1. free-standing α-Al2O3(0001) thin film (corundum, R-3c, 8 cation layers), Miller indices referred to a 4.8 × 4.8 × 13.0 Å cell, 2 HF adsorbed per 20 Å² surface cell on each side: r2SCAN+rVV10 (remark: not checked against measurements) tensile (+) or compressive (−) surface stress along the cell's 4.75 Å axis -0.13 N/m, τ⊥ (surface stress normal to the 4.75 Å cell edge, tension positive) -1.14 N/m, shear surface stress along the 4.75 Å cell edge (absolute value) 0.88 N/m